Task: estimate the transition-state theory on RPBE with r2SCAN+rVV10's prefactor result for a single Bi adatom at an A step (with a square microfacet) of Al(111) (remark: the same calculation in r2SCAN+rVV10 missed its lab check on barriers).
Answer: terrace site-to-site jump frequency per path at 25 °C 1.7e+09 s⁻¹, terrace site-to-site jump frequency per path at 100 °C 6.5e+09 s⁻¹ and terrace site-to-site jump frequency per path at 250 °C 3e+10 s⁻¹

Task: estimate the transition-state theory on PBEsol with r2SCAN+rVV10's prefactor result for a single Al adatom at an A step (with a square microfacet) of Au(111) (remark: the same calculation in r2SCAN+rVV10 missed its lab check on barriers; the adatom is metastable, as it's lower once it enters or rearranges the surface; only a scale, as the barrier is under 3 kT).
Answer: terrace site-to-site jump frequency per path at 100 °C 2.5e+11 s⁻¹, terrace site-to-site jump frequency per path at 250 °C 5.4e+11 s⁻¹ and terrace site-to-site jump frequency per path at 400 °C 8.3e+11 s⁻¹

Q: What does transition-state theory on RPBE with r2SCAN+rVV10's prefactor give for a single Sb atom adsorbed at a close-packed step of Cu(100) (remark: the same calculation in r2SCAN+rVV10 missed its lab check on barriers)?
A: The terrace site-to-site jump frequency per path at 25 °C is 45 s⁻¹, the terrace site-to-site jump frequency per path at 100 °C is 6600 s⁻¹, the terrace site-to-site jump frequency per path at 250 °C is 1.9e+06 s⁻¹ and the terrace site-to-site jump frequency per path at 400 °C is 4.4e+07 s⁻¹.

Task: estimate the transition-state theory on r2SCAN+rVV10 with PBEsol's prefactor result for a single In adatom at an A step (with a square microfacet) of Pd(111) (remark: this method missed its lab check on barriers; the slab's magnetism may be an artefact).
Answer: terrace site-to-site jump frequency per path at 25 °C 3.9e+10 s⁻¹

Q: What does transition-state theory on RPBE with PBEsol's prefactor give for a single Pd adatom at an A step (with a square microfacet) of Ru(0001) (remark: the same calculation in r2SCAN+rVV10 missed its lab check on barriers)?
A: The terrace site-to-site jump frequency per path at 25 °C is 4.9e+09 s⁻¹, the terrace site-to-site jump frequency per path at 100 °C is 1.7e+10 s⁻¹ and the terrace site-to-site jump frequency per path at 250 °C is 6.6e+10 s⁻¹.

Task: estimate the transition-state theory on PBEsol result for one Rh adatom at the triangular-microfaceted B step of the Hf(0001) surface (remark: the same calculation in r2SCAN+rVV10 missed its lab check on barriers).
Answer: terrace site-to-site jump frequency per path at 25 °C 1e+07 s⁻¹, terrace site-to-site jump frequency per path at 100 °C 1.3e+08 s⁻¹, terrace site-to-site jump frequency per path at 250 °C 2.3e+09 s⁻¹ and terrace site-to-site jump frequency per path at 400 °C 1.1e+10 s⁻¹

Q: What does transition-state theory on RPBE with PBEsol's prefactor give for a single Ni adatom at an A step (with a square microfacet) of Pt(111) (remark: the same calculation in r2SCAN+rVV10 missed its lab check on barriers)?
A: The terrace site-to-site jump frequency per path at 25 °C is 5.5e+08 s⁻¹, the terrace site-to-site jump frequency per path at 100 °C is 3.1e+09 s⁻¹, the terrace site-to-site jump frequency per path at 250 °C is 2.2e+10 s⁻¹ and the terrace site-to-site jump frequency per path at 400 °C is 6.6e+10 s⁻¹.

Task: estimate the transition-state theory on PBEsol result for one Cr adatom at the triangular-microfaceted B step of the Rh(111) surface (remark: the same calculation in r2SCAN+rVV10 missed its lab check on barriers; the search for paths was incomplete; a saddle lies slightly off the traced path).
Answer: terrace site-to-site jump frequency per path at 25 °C 2.5e+09 s⁻¹, terrace site-to-site jump frequency per path at 100 °C 1e+10 s⁻¹, terrace site-to-site jump frequency per path at 250 °C 5e+10 s⁻¹ and terrace site-to-site jump frequency per path at 400 °C 1.2e+11 s⁻¹

Task: estimate the transition-state theory on RPBE with r2SCAN+rVV10's prefactor result for one Sb adatom at the triangular-microfaceted B step of the Ag(111) surface (remark: the same calculation in r2SCAN+rVV10 missed its lab check on barriers; only a scale, as the barrier is under 3 kT).
Answer: terrace site-to-site jump frequency per path at 25 °C 4.8e+11 s⁻¹, terrace site-to-site jump frequency per path at 100 °C 6.2e+11 s⁻¹, terrace site-to-site jump frequency per path at 250 °C 8.4e+11 s⁻¹ and terrace site-to-site jump frequency per path at 400 °C 1e+12 s⁻¹

Q: What does transition-state theory on r2SCAN+rVV10 give for a single Ag adatom at a B step (with a triangular microfacet) of Mg(0001) (remark: this method missed its lab check on barriers; the adatom is metastable, as it's lower once it enters or rearranges the surface; only a scale, as the barrier is under 3 kT)?
A: The terrace site-to-site jump frequency per path at 25 °C is 3.5e+11 s⁻¹, the terrace site-to-site jump frequency per path at 100 °C is 4.6e+11 s⁻¹, the terrace site-to-site jump frequency per path at 250 °C is 6.2e+11 s⁻¹ and the terrace site-to-site jump frequency per path at 400 °C is 7.3e+11 s⁻¹.

Task: estimate the transition-state theory on r2SCAN+rVV10 with PBEsol's prefactor result for a single Pd atom adsorbed at a close-packed step of Ta(110) (remark: this method missed its lab check on barriers; the program warned about an electronic state; the slab's magnetism may be an artefact).
Answer: terrace site-to-site jump frequency per path at 25 °C 820 s⁻¹, terrace site-to-site jump frequency per path at 100 °C 60000 s⁻¹, terrace site-to-site jump frequency per path at 250 °C 7.9e+06 s⁻¹ and terrace site-to-site jump frequency per path at 400 °C 1.2e+08 s⁻¹

Q: What does transition-state theory on r2SCAN+rVV10 with RPBE's prefactor give for a single Hf atom adsorbed at a close-packed step of Ni(100) (remark: this method missed its lab check on barriers; the adatom is metastable, as it's lower once it enters or rearranges the surface)?
A: The terrace site-to-site jump frequency per path at 25 °C is 55 s⁻¹, the terrace site-to-site jump frequency per path at 100 °C is 7100 s⁻¹, the terrace site-to-site jump frequency per path at 250 °C is 1.8e+06 s⁻¹ and the terrace site-to-site jump frequency per path at 400 °C is 3.9e+07 s⁻¹.

Q: What does transition-state theory on PBEsol with r2SCAN+rVV10's prefactor give for a single Mo adatom at a B step (with a triangular microfacet) of Re(0001) (remark: the same calculation in r2SCAN+rVV10 missed its lab check on barriers)?
A: The terrace site-to-site jump frequency per path at 25 °C is 3.7e+06 s⁻¹, the terrace site-to-site jump frequency per path at 100 °C is 5.6e+07 s⁻¹, the terrace site-to-site jump frequency per path at 250 °C is 1.2e+09 s⁻¹ and the terrace site-to-site jump frequency per path at 400 °C is 6.6e+09 s⁻¹.

Task: estimate the transition-state theory on PBEsol with r2SCAN+rVV10's prefactor result for a single Sn atom adsorbed at a close-packed step of W(110) (remark: the same calculation in r2SCAN+rVV10 missed its lab check on barriers).
Answer: terrace site-to-site jump frequency per path at 25 °C 31000 s⁻¹, terrace site-to-site jump frequency per path at 100 °C 1.2e+06 s⁻¹, terrace site-to-site jump frequency per path at 250 °C 7.3e+07 s⁻¹ and terrace site-to-site jump frequency per path at 400 °C 7.3e+08 s⁻¹

Q: What does transition-state theory on PBEsol with r2SCAN+rVV10's prefactor give for one Al adatom at the triangular-microfaceted B step of the Ir(111) surface (remark: the same calculation in r2SCAN+rVV10 missed its lab check on barriers)?
A: The terrace site-to-site jump frequency per path at 25 °C is 1.7e+08 s⁻¹, the terrace site-to-site jump frequency per path at 100 °C is 1.3e+09 s⁻¹, the terrace site-to-site jump frequency per path at 250 °C is 1.4e+10 s⁻¹ and the terrace site-to-site jump frequency per path at 400 °C is 5e+10 s⁻¹.